Computed values

PBEsol run on orthorhombic SrPdCd2 in Cmcm, wavelength: 532, thickness: 10 finished: minimum principal-axis plasma energy ħω_p,min = 3.61 eV, reflectance at 532 nm = 54 %, negative of the ratio of the real to the imaginary part of the permittivity at 532 nm = 0.51, CIELAB L* = 82, a* (redness/greenness) = 7, b* component in CIE L*a*b* color space = 9
r2SCAN run on KHgCl in Cmcm, wavelength: 633, thickness: 10 finished: minimum principal-axis plasma energy ħω_p,min = 0.00 eV, width of the transparency window above the lowest plasmon = 0.19 eV, reflectance at 633 nm = 28 %, negative of the ratio of the real to the imaginary part of the permittivity at 633 nm = 0.00, CIELAB L* = 64, a* (redness/greenness) = -5
r2SCAN run on hexagonal BaPtAs in P6_3/mmc finished: minimum principal-axis plasma energy ħω_p,min = 1.15 eV, integrated solar absorptance A_sol of an optically flat surface = 51 %, negative of the ratio of the real to the imaginary part of the permittivity at 633 nm = 0.52, reflectance at 633 nm = 56 %, visible light transmittance of a film 10 nm thick = 58 %
r2SCAN run on rhombohedral Ag2I3Br4 in R-3m finished: minimum principal-axis plasma energy ħω_p,min = 1.11 eV, integrated solar absorptance A_sol of an optically flat surface = 73 %, negative of the ratio of the real to the imaginary part of the permittivity at 633 nm = 0.00, reflectance at 633 nm = 27 %, visible light transmittance of a film 10 nm thick = 38 %
r2SCAN run on cubic Ti2WAl in Fm-3m, wavelength: 633, thickness: 10 finished: minimum principal-axis plasma energy ħω_p,min = 3.58 eV, reflectance at 633 nm = 57 %, negative of the ratio of the real to the imaginary part of the permittivity at 633 nm = 0.00, CIELAB L* = 79, a* (redness/greenness) = 2, b* component in CIE L*a*b* color space = 2
PBEsol run on cubic CaIrSb in F-43m, wavelength: 633, thickness: 10 finished: minimum principal-axis plasma energy ħω_p,min = 4.90 eV, ωp,mid/ωp,max (principal values) = 1, reflectance at 633 nm = 42 %, negative of the ratio of the real to the imaginary part of the permittivity at 633 nm = 0.00, CIELAB L* = 71, a* (redness/greenness) = -6
r2SCAN+rVV10 run on KCuTe2 in I4/mmm finished: minimum principal-axis plasma energy ħω_p,min = 0.30 eV, integrated solar absorptance A_sol of an optically flat surface = 43 %, negative of the ratio of the real to the imaginary part of the permittivity at 633 nm = 1.33, reflectance at 633 nm = 61 %
PBEsol run on hexagonal BaPtP in P-6m2, wavelength: 633, thickness: 10 finished: minimum principal-axis plasma energy ħω_p,min = 1.25 eV, reflectance at 633 nm = 59 %, negative of the ratio of the real to the imaginary part of the permittivity at 633 nm = 0.74, CIELAB L* = 79, a* (redness/greenness) = -4, b* component in CIE L*a*b* color space = 25
PBE run on cubic TiCrRe2 in Fm-3m, wavelength: 633, thickness: 10 finished: minimum principal-axis plasma energy ħω_p,min = 3.91 eV, reflectance at 633 nm = 64 %, negative of the ratio of the real to the imaginary part of the permittivity at 633 nm = 0.10, CIELAB L* = 83, a* (redness/greenness) = 1, b* component in CIE L*a*b* color space = 3
PBEsol run on cubic PdPb2 in Fm-3m, wavelength: 633, thickness: 10 finished: minimum principal-axis plasma energy ħω_p,min = 7.18 eV, ωp,mid/ωp,max (principal values) = 1, reflectance at 633 nm = 86 %, negative of the ratio of the real to the imaginary part of the permittivity at 633 nm = 2.57, CIELAB L* = 92, a* (redness/greenness) = -3
r2SCAN run on rhombohedral Ag2IrCl6 in R-3 finished: minimum principal-axis plasma energy ħω_p,min = 1.09 eV, integrated solar absorptance A_sol of an optically flat surface = 84 %, negative of the ratio of the real to the imaginary part of the permittivity at 633 nm = 0.00, reflectance at 633 nm = 11 %, visible light transmittance of a film 10 nm thick = 91 %
r2SCAN run on trigonal LiPbSb2 in P-3m1 finished: minimum principal-axis plasma energy ħω_p,min = 8.85 eV, integrated solar absorptance A_sol of an optically flat surface = 7 %, negative of the ratio of the real to the imaginary part of the permittivity at 350 nm = 3.38, reflectance at 350 nm = 82 %, visible light transmittance of a film 10 nm thick = 32 %, polarised reflectance contrast ΔR at 350 nm = 7 points
r2SCAN run on hexagonal Sr3N in P6_3/mcm finished: minimum principal-axis plasma energy ħω_p,min = 2.66 eV, integrated solar absorptance A_sol of an optically flat surface = 51 %, negative of the ratio of the real to the imaginary part of the permittivity at 633 nm = 0.24, reflectance at 633 nm = 28 %, polarised reflectance contrast ΔR at 633 nm = 29 points
r2SCAN run on cubic Ta3Ga in Pm-3n, wavelength: 633, thickness: 10 finished: minimum principal-axis plasma energy ħω_p,min = 4.86 eV, reflectance at 633 nm = 56 %, negative of the ratio of the real to the imaginary part of the permittivity at 633 nm = 0.00, CIELAB L* = 81, a* (redness/greenness) = -3, b* component in CIE L*a*b* color space = 2
r2SCAN+rVV10 run on NaBe2As2 in P-3m1 finished: minimum principal-axis plasma energy ħω_p,min = 0.41 eV, integrated solar absorptance A_sol of an optically flat surface = 51 %, negative of the ratio of the real to the imaginary part of the permittivity at 633 nm = 0.26, reflectance at 633 nm = 68 %, visible light transmittance of a film 10 nm thick = 69 %, polarised reflectance contrast ΔR at 633 nm = 22 points
r2SCAN+rVV10 run on hexagonal KMo3S3 in P6_3/m, wavelength: 633, thickness: 10 finished: minimum principal-axis plasma energy ħω_p,min = 0.03 eV, ωp,mid/ωp,max (principal values) = 0.01, width of the transparency window above the lowest plasmon = 1.19 eV, reflectance at 633 nm = 34 %, negative of the ratio of the real to the imaginary part of the permittivity at 633 nm = 0.00, CIELAB L* = 67
r2SCAN+rVV10 run on cubic Li2ZnIn in F-43m finished: minimum principal-axis plasma energy ħω_p,min = 7.14 eV, integrated solar absorptance A_sol of an optically flat surface = 29 %, negative of the ratio of the real to the imaginary part of the permittivity at 555 nm = 0.00, reflectance at 555 nm = 9 %, visible light transmittance of a film 10 nm thick = 78 %, polarised reflectance contrast ΔR at 555 nm = 0 points
PBEsol run on trigonal AuSb8 in P-3m1, wavelength: 633, thickness: 10 finished: minimum principal-axis plasma energy ħω_p,min = 3.56 eV, ωp,mid/ωp,max (principal values) = 1, reflectance at 633 nm = 83 %, negative of the ratio of the real to the imaginary part of the permittivity at 633 nm = 1.30, CIELAB L* = 93, a* (redness/greenness) = 0.00
PBEsol run on Ag4TeS7 in R3, wavelength: 633, thickness: 200 finished: minimum principal-axis plasma energy ħω_p,min = 4.08 eV, width of the transparency window above the lowest plasmon = 0.00 eV, reflectance at 633 nm = 20 %, negative of the ratio of the real to the imaginary part of the permittivity at 633 nm = 0.00, CIELAB L* = 54, a* (redness/greenness) = 0.00
r2SCAN run on BaCuAu in P63/mmc, wavelength: 633, thickness: 10 finished: minimum principal-axis plasma energy ħω_p,min = 3.33 eV, ωp,mid/ωp,max (principal values) = 1, reflectance at 633 nm = 51 %, negative of the ratio of the real to the imaginary part of the permittivity at 633 nm = 0.25, CIELAB L* = 74, a* (redness/greenness) = 7
r2SCAN run on tetragonal K2Mg2BiSb2 in P4/nmm finished: minimum principal-axis plasma energy ħω_p,min = 0.06 eV, integrated solar absorptance A_sol of an optically flat surface = 54 %, negative of the ratio of the real to the imaginary part of the permittivity at 555 nm = 0.00, reflectance at 555 nm = 11 %, visible light transmittance of a film 10 nm thick = 92 %, polarised reflectance contrast ΔR at 555 nm = 18 points
r2SCAN run on Ca3Pd2PtP3 in P-62m finished: minimum principal-axis plasma energy ħω_p,min = 2.42 eV, integrated solar absorptance A_sol of an optically flat surface = 47 %, negative of the ratio of the real to the imaginary part of the permittivity at 800 nm = 0.45, reflectance at 800 nm = 49 %, visible light transmittance of a film 10 nm thick = 56 %, polarised reflectance contrast ΔR at 800 nm = 44 points
r2SCAN+D3 run on BaRhN in P4/mmm, wavelength: 633, thickness: 10 finished: minimum principal-axis plasma energy ħω_p,min = 0.98 eV, reflectance at 633 nm = 50 %, negative of the ratio of the real to the imaginary part of the permittivity at 633 nm = 0.00, CIELAB L* = 74, a* (redness/greenness) = 2, b* component in CIE L*a*b* color space = 4
PBEsol run on orthorhombic NaCaHg in Pnma, wavelength: 350, thickness: 10 finished: minimum principal-axis plasma energy ħω_p,min = 3.79 eV, ωp,mid/ωp,max (principal values) = 0.91, reflectance at 350 nm = 41 %, negative of the ratio of the real to the imaginary part of the permittivity at 350 nm = 0.68, CIELAB L* = 90, a* (redness/greenness) = 0.00